Simulation summary

We ran GGA-PBEsol on Zn5S4Se (space group I-4) and found that its calculated band gap is 1.89 eV.
When TiCo2Al2 (space group I4mm) is calculated with HSE06, the calculated band gap is 0.00 eV.